Simulation summary

Q: What does r²SCAN molecular dynamics give for the recoil ejection of CH3 from the surface of α-cristobalite SiO2(101) with 2.4 OSiMe3 and 2.4 OH per nm² (CH3 launched as a whole with 5.055 eV along the outward normal, its C having 1 bond to surface Si and lying 1.00 Å below the outermost atom, 1.63 nm² surface cell, T = 0 K, single trajectory)?
A: The force pulling the CH3 fragment back toward the surface at 6.68 fs is 2.84 eV/Å, the force pulling the CH3 fragment back toward the surface at 14.52 fs is 2.85 eV/Å, the force pulling the CH3 fragment back toward the surface at 24.44 fs is 2.23 eV/Å, the force pulling the CH3 fragment back toward the surface at 39.26 fs is 0.82 eV/Å, the force pulling the CH3 fragment back toward the surface at 58.76 fs is 0.31 eV/Å and the force pulling the CH3 fragment back toward the surface at 82.76 fs is 0.06 eV/Å.

Q: What does HSE06 on r²SCAN geometries give for an O atom (bonded to 1 In and 2 Ga; 3.14 Å from the defect) at an O vacancy (charge +2; the missing O was bonded to 1 In, 1 Ga and 1 Zn; nearest metals Zn at 2.0 Å, Ga at 2.3 Å, In at 2.5 Å, Ga at 3.1 Å and Ga at 3.3 Å) in amorphous InGaZnO4 (remark: such values missed their lab check; a learned potential made the glass)?
A: The ¹⁷O C_Q is 5.88 MHz.

Task: estimate the B2GP-PLYP-D3(BJ)//ωB97X-D3(BJ) result for gaseous Ir(NH3)⁻ (triplet, in loosely held pieces, anion of: ammineiridium) (remark: the singlet is spin-contaminated, so the true gap is probably about twice this).
Answer: Eel(S = 0) − Eel(S = 1) 0.47 eV

Q: What does scalar-relativistic ωB97M-V give for an isolated Pd⁰–Sn⁰ atom pair (lowest-lying state found, central collision (b = 0), energy in the centre-of-mass frame) (remark: not checked against measurements)?
A: The r_min(E = 1 eV) is 1.951 Å, the r_min(E = 3 eV) is 1.864 Å, the r_min(E = 10 eV) is 1.695 Å, the r_min(E = 30 eV) is 1.485 Å, the r_min(E = 100 eV) is 1.221 Å and the r_min(E = 300 eV) is 0.966 Å.

Q: What does rev-vdW-DF2 with HSE06 band edges give for boron at an interstitial site in α-quartz germanium dioxide (P3121, trigonal) (using elemental reference phases for the atomic chemical potentials) (remark: a lower state may be missing; not converged with the cell's size; the guest may have taken a host atom's site; not checked against measurements)?
A: The E_form (EF at midgap) is -2.07 eV and the q minimizing the formation energy E_f(q) at EF = Eg/2 above the VBM is 1 e.

Task: estimate the LC-ωPBE-D3(BJ)/SMD//B3LYP-D4 with no outer waters result for the reaction of [Bi(H2O)8]³⁺ with NH2OH in water to yield [Bi(NH2OH)(H2O)7]³⁺ and H2O (ligand, in any protonation state: hydroxylamine) (remark: the same calculation in ωB97M-V/SMD missed its lab check; the method's mean absolute error on like measurements is 8.8 log units).
Answer: binding constant expressed as log10 K at 25 °C 3.8

Q: What does a collision-limit estimate on PBE0-D3(BJ) give for the gas-phase reaction CoCp(C2Me2)(CO) → CoCp(CO) + butyne (C2Me2: 2-butyne, butyne: 2-butyne) (remark: not checked against measurements; at the collision or kT/h limit)?
A: The log10 of the upper-bound first-order rate constant (s⁻¹) in the high-pressure limit at 400 °C is 13.1.

Task: estimate the PBE0-D3(BJ)/SMD//B3LYP-D4 result for Hf–O bond cleavage by HCl in the hafnium silicate cluster model Hf(OH)3-OSi(OH)3 in aqueous solution (pathway with the new ligand coordinating to the metal first, 3 additional explicit waters, preformed etchant complex at 1 mol/L) (remark: this method missed its lab check; the change with temperature is unreliable; rough, as its top isn't a saddle; the metal has fewer neighbors than in many solids, so may react far more easily than its film; the metal may hold too few waters; ωB97M-V's barriers on metals are below measured ones; forms with a further bridge, which can be much lower, were left out).
Answer: log10 of the reaction rate per bond in 1/s from the Eyring equation at 80 °C with the preassociated etchant complex at 1 M 3.3

Q: What does r²SCAN+rVV10 give for wurtzite ZnO alloyed with Ca at 8.33% of the cation sites ((0001) film, biaxial strain ε = +2%, one quasi-random cation arrangement in a Zn44Ca4O48 cell) (remark: not checked against measurements)?
A: The unit-cell edge length a is 3.337 Å and the unit-cell edge c is 5.074 Å.

Task: estimate the r2SCAN result for C54 TiSi2(001) under a thin melt-quenched Ta layer (layer of 26 atoms per nm², mean of 2 samples, 157 Å² surface cell, with a the shortest axis and c the longest) (remark: not checked against measurements; a learned potential made the layer; the bare face reconstructs in this cell; so thin a layer can crystallize, which makes the result depend on the cell).
Answer: fraction of reflected electrons with conserved in-plane wavevector 0.26 and interband reflection probability of electrons 0.58

Task: estimate the harmonic transition-state theory on RPBE//rev-vdW-DF2 result for the reaction CH* → C* + H* on Si-terminated ZrSi2(021) (axes c < a < b).
Answer: log10 kf(200 °C) in s⁻¹ -3.4, log10 kf(300 °C) in s⁻¹ -0.5, log10 kf(400 °C) in s⁻¹ 1.6 and log10 of the reverse rate coefficient in s⁻¹ per surface site at 300 °C, for unit coverages of the reacting species 0.5

Q: What does rev-vdW-DF2 give for one As atom filling a single Ta vacancy 1.3 Å beneath the Al-terminated (110) facet of Al3Ta (off-site relaxation of As)?
A: The As height above the topmost atoms of the clean surface is 0.33 Å, the off-site relaxation distance of arsenic is 1.64 Å, the shortest d(As–Al) is 2.59 Å, the net Bader charge of As is -1.31 e and the maximal displacement magnitude among host atoms is 0.31 Å.

Q: What does ωB97X-D3(BJ) give for gaseous MoMe(CO)2⁻ (triplet, anion of: dicarbonyl(methyl)molybdenum) (remark: a ground state's spin is unsure)?
A: The shortest center-to-ligand Mo-C distance is 1.908 Å, the maximum centre-to-ligand Mo–C distance is 2.273 Å, the minimum bond angle θ(C–Mo–C) is 70 degrees and the widest C–Mo–C angle is 149 degrees.

Task: estimate the RPBE//rev-vdW-DF2 result for the reaction Al(CH3)2ClI* → Al(CH3)2Cl* + I* on Al-terminated θ-CuAl2(001) precovered with 8.2 Cl per nm² (1.46 nm² cell) (remark: this method puts whole depositions too far uphill; the surface itself rearranges; the layer rearranges into a higher form than its reference, and a lower one may exist).
Answer: reaction energy with each species adsorbed separately -0.35 eV

Q: What does r2SCAN give for nitrogen-site nickel in Ta4N3 (I4/mmm, tetragonal) (ordered alloy, preferred inequivalent site, μ upper bounds from elemental references or spontaneous vacancy formation, without competing compounds) (remark: not checked against measurements)?
A: The E_sol(Ni), Ta-rich, μ_Ni = E_bulk(Ni) is 2.83 eV and the E_sol(Ni), N-rich, μ_Ni = E_bulk(Ni) is 3.20 eV.

Task: estimate the r²SCAN+rVV10 result for rearranged hydroxylated h-La2O3(0001) (OH-terminated) + 1.7 adsorbed HCl/nm² (simulation cell with a 1.20 nm² cross-section parallel to the surface) (remark: a rebuilt layer, which a real surface needn't reach; from a provisional projection).
Answer: ⟨ICOHP⟩ of Cl–La bonds, added Cl bound to 2 La -2.17 eV and mean ICOBI per Cl–La bond, added Cl with 2 La neighbors 0.35

Q: What does DD-PBE0 on HSE06 geometries give for oxygen-site carbon in magnesium oxide (Fm-3m, cubic) (charge -1, spin 1/2, about D3d symmetry, nucleus: O with 6 Mg at 2.04 to 2.14 Å, 3.07 Å from the atom with the most spin, mean of 6 alike)?
A: The ¹⁷O hyperfine coupling (Axx + Ayy + Azz)/3 is 2.99 MHz, the ¹⁷O dipolar hyperfine coupling T (A∥ = a_iso + 2T) is 0.07 MHz, the ¹⁷O nuclear quadrupole coupling e²Qq/h is 0.87 MHz and the ∫(ρ↑ − ρ↓) dV over the atom's Voronoi cell is -0.002 electrons.

Task: estimate the B2GP-PLYP-D3(BJ)//ωB97X-D3(BJ) result for the formation of the SbBr2⁺/O⁻ ion pair in electron collisions with free SbOBr2 molecules (remark: not checked against measurements).
Answer: thermodynamic threshold energy at 0 K 9.47 eV

Q: What does r²SCAN+rVV10 give for the reaction Si-H + H2 → Si-H + H2 of one molecule with one Si-H bond in amorphous silicon nitride with 20 at.% incorporated H (SiN:H, simulated as Si44N62H26) (at one 1.48 Å bond picked as typical, with the attacked Si bonded to 1 H and 3 N, and the leaving H to 1 Si, before the molecule comes) (remark: the glass is a bond-switching model)?
A: The q_Bader(attacked Si) is 2.99 e and the net atomic charge of the leaving H from Bader analysis is -0.67 e.

Q: What does RPBE give for an adsorbed Co monomer at a type-B step (triangular microfacet) on Al(111) (remark: the same calculation in r2SCAN+rVV10 missed its lab check on barriers; the adatom is metastable, as it's lower once it enters or rearranges the surface; it may sink or react before it hops)?
A: The activation energy for adatom hopping on the upper terrace is 0.223 eV, the step-edge diffusion barrier (hopping along the step's foot) is 0.639 eV, the step-down diffusion barrier via the hopping mechanism, relative to the upper-edge site is 0.492 eV, the additional step-edge barrier for hopping down, taken as descent saddle energy minus terrace saddle energy is 0.270 eV, the push-out barrier for step descent, from the upper edge is 0.132 eV and the ES barrier for descent by exchange, E_saddle(step) − E_saddle(terrace) is -0.091 eV.

Q: What does r²SCAN-D4/SMD//B3LYP-D4 give for the reaction of HF2⁻ with GeH(GeH3)F-H (a germanium cluster model) in water that breaks the Ge–H bond (with 3 extra water molecules treated explicitly, 1 mol L⁻¹ etchant, direct pathway involving no adduct) (remark: this method missed its lab check; ωB97M-V's barriers for Ge and SiGe are far above those from measured etch rates)?
A: The maximum Gibbs energy rise from the reactants or any minimum to a later transition state at 25 °C is 107.7 kJ/mol and the log10 of the reaction rate per bond in 1/s from the Eyring equation at 25 °C with 1 M etchant is -6.1.

Q: What does RPBE + harmonic transition-state theory on rescaled rev-vdW-DF2 geometries and vibrations give for outward hopping of B atoms at the stepped (321) facet of Mo (1.8 B atoms/nm², from the lowest-energy site at a depth of 2.15–4.3 Å to the lowest-energy site within 2.15 Å below the surface) (remark: not checked against measurements)?
A: The base-10 logarithm of the rate constant in s⁻¹ at 200 °C is 0.1, the base-10 logarithm of the rate constant in s⁻¹ at 300 °C is 2.3 and the base-10 logarithm of the rate constant in s⁻¹ at 400 °C is 4.0.

Q: What does r2SCAN give for N on Si's site next to Sb on Si's site in diamond cubic Si (Fd-3m) (charge 0, C3v symmetry)?
A: The average distance between the defect N and its 3 neighbouring Si atoms in a supercell of 64 lattice sites sampled at a single k-point is 1.840 Å and the total spin moment m_spin is 0 μB.

Q: What does PBE0-D3(BJ) give for the gas-phase reaction In(OMe)3 + H2S → In(OMe)2(SH) + MeOH (remark: not checked against measurements)?
A: The reaction enthalpy change, ΔH_rxn (298 K) is -76.2 kJ/mol and the reaction entropy ΔSr (298 K, 1 bar) is 18 J/(mol K).